* SrRhZnIn in R3m, Au<sub>Rh</sub> defect, 1 in 8: r²SCAN substitutional energy -0.27 eV
* TlNiGaF<sub>6</sub> in P312: HISS net magnetic moment μ 0.22 μB per atom
* ZrSnS<sub>4</sub>, neutral S<sub>Sn</sub> defect in a sheet, 36-atom cell: r²SCAN (remark: doubtful) IP 6.94 eV
* Hg<sub>5</sub>Se<sub>2</sub>Te<sub>3</sub> in I-4m2, (100)-oriented surface, 6.8 Å film: r²SCAN IP 5.16 eV
* LaNiRhSn2 in P4/nmm, (100) surface, 4.4 Å film: PET-OMat-S (machine-learned potential) surface formation energy 0.89 J m⁻²
* SnGe in P6<sub>3</sub>mc: GGA-PBEsol DOS near E<sub>F</sub> (about ±0.2 eV) 0.039 states/eV per atom
* InAlTe<sub>3</sub> in P2<sub>1</sub>/c, (010)-oriented surface, 16.2 Å film: HSE (remark: doubtful: the cells may differ in a second way, such as a distortion that only some of them made, so their differences needn't come from the stated change) IP 5.97 eV
* orthorhombic CaNbO<sub>3</sub>, (001)-oriented surface, 8.2 Å film: BLYP workfunction 2.27 eV